amorphous InGaZnO₄ generated with a cooling rate of 3 K/ps, Zn atom (neighbours O at 1.84, 1.88 and 2.01 Å; nearest metal Ga at 3.13 Å; 2.01 Å from the defect) at an O vacancy (charge +1; the missing O was bonded to 1 In, 1 Ga and 1 Zn; nearest metals In at 2.0 Å, Zn at 2.0 Å, Ga at 2.6 Å, Ga at 3.2 Å and In at 3.8 Å) / LAK on r2SCAN geometries (remark: a learned potential made the glass; it may ionize in a larger cell; this form is never the stable one in HSE06) / integrated s spin density within the atom's PAW sphere 0.007 electrons / p spin population ρp inside the atom's PAW sphere 0.011 electrons / d-projected spin population within the atomic PAW sphere 0.009 electrons
(11-20) 180° domain wall in wurtzite Al₀.₄₁₇In₀.₅₈₃N, the armchair inversion boundary, one random arrangement of 240 sites / r2SCAN+rVV10 / single-domain lattice parameter a 3.346 Å / c-axis length of the single-domain crystal 5.415 Å
non-crystalline RuO₂ skin on Ru(0001) carrying 3.8 OH groups per nm² (native oxide of ruthenium, modelled), inhibitor layer of butanethiol (bound by BuSH + OH* → C4H9S* + H2O), 1.57 nm² cell, 0.6 molecules per nm² / r2SCAN+rVV10 (remark: one patch of a glass that a learned potential made; sensitive to the site) / mean S–Ru bond distance between adsorbate and surface 2.40 Å / mean Bader charge of the largest adsorbed fragment of a molecule -0.04 e / inhibitor-induced change in the dipole moment of the cell, relative to the uninhibited surface, positive if its positive end points away from the surface 0.31 e Å
elementary step BH₃* + * → BH₂* + H* on Ir(111) / RPBE//rev-vdW-DF2 (remark: the saddle is mainly another motion than the bond's breaking; further bonds break past the saddle; the top lies below the separated reactants or products) / forward barrier Ea,fwd, referenced to the adsorbed reactant 0.00 eV / apparent activation energy relative to the gas-phase reactant -2.15 eV
NiSi2 (space group Fm-3m), slip by [100] on (001), between atomic planes 1.35 Å apart / DFT (r2SCAN) / slip vector magnitude 5.386 Å
surface reaction cyclo[CH(O)CHCHCHCHCH](ads) → C₆H₆(ads) + O(ads) on Ru(10-15) / harmonic transition-state theory on rev-vdW-DF2 (remark: this method missed its lab check on barriers) / log10(k1/s⁻¹), forward step, T = 200 °C 7.7 / log10(k1/s⁻¹), forward step, T = 300 °C 8.7 / log10(k1/s⁻¹), forward step, T = 400 °C 9.4 / log10 of the backward rate constant in site⁻¹ s⁻¹ at 300 °C and unit coverages -4.4
gaseous TiCl4⁻, doublet, anion of: titanium tetrachloride / ωB97X-D3(BJ) / vibrational zero-point energy 0.127 eV / smallest harmonic wavenumber 41 cm-1 / highest vibrational frequency in the harmonic approximation 435 cm-1
molybdenum phosphide (MoP) (space group #187), self-supporting film (orientation (0001), thickness 1.11 nm), 7 atomic layers, both faces Mo-terminated, with 5.5 N atoms/nm² adsorbed in an ordered layer on the top face / DFT (r2SCAN) / Fermi-level DOS normalized per conductor atom 0.642 states/(eV atom)
gaseous TeH(CF3), name: hydrido(trifluoromethyl)tellurium / binary-encounter-Bethe (BEB) theory on Hartree-Fock orbitals with an ωB97M-V threshold (remark: not checked against measurements) / total electron impact ionisation cross-section at 70 eV 8.64 Å² / total electron impact ionisation cross-section at 100 eV 8.70 Å² / total electron impact ionisation cross-section at 200 eV 7.33 Å² / total electron impact ionisation cross-section at 500 eV 4.57 Å² / total electron impact ionisation cross-section at 1000 eV 2.85 Å²
wurtzite AlN (space group P63mc), Sn on Al's site, charge -1 / DFT (r2SCAN) / average partial charge from Bader analysis of 3 nitrogen atoms 2.2 Å away from the defect center -2.20 e / q_Bader(N) for one atom 2.7 Å from the defect center -2.38 e / average partial charge from Bader analysis of 9 aluminum atoms 3.1 Å away from the defect center 2.40 e / q_Bader(N) for one atom 3.2 Å from the defect center -2.40 e / q_Bader(Al) for one atom 3.3 Å from the defect center 2.40 e / q_Bader(Al) for one atom 4.7 Å from the defect center 2.42 e
OH⁻-induced Si–Si cleavage of SiHF₂-SiH₃ in water (cluster model for Si), 3 further explicit waters, etchant at 1 mol/L, an alternative to the lowest path found, associative path / ωB97M-V/SMD//B3LYP-D4 (remark: this method missed its lab check; rough, as a constrained structure stands in for a saddle) / ΔG‡(25 °C, largest rise from reactants or any earlier minimum) 49.0 kJ mol⁻¹
fluorite calcium fluoride, Cr_{Ca} / hybrid DFT (HSE06) (remark: this charge state isn't settled) / nearest-neighbour distance dNN of Cr (neighbour: F), charge +3 1.83 Å / Cr dopant offset from the lattice site at q = +3 0.21 Å / nearest-neighbour distance dNN of Cr (neighbour: F), charge +2 1.84 Å / Cr dopant offset from the lattice site at q = +2 0.26 Å / nearest-neighbour distance dNN of Cr (neighbour: F), charge +1 1.96 Å / Cr dopant offset from the lattice site at q = +1 0.00 Å